[RPA@r2SCAN] Zr2Rh2BiSb [No. 115]: ZrRhSb–ZrRhBi mixing energy (F-43m endmembers as reference) = 4.477 meV per atom